Computed values

With HSE12, we obtain for TaMo15 in Pm-3m a computed E_g of 0.00 eV.
Calculations on Ba3GeAlSn2 in Imm2, No. 44 (uniaxial strain ∥ [100]: -3%) with HISS yield a computed E_g of 0.00 eV.
With B3LYP, we obtain for Mg2Zn3Se3Te2 in Cm, No. 8 a computed E_g of 2.64 eV.
Calculations on GeSc2Se2Te2 in R-3m with HSE12s yield a computed E_g of 0.00 eV.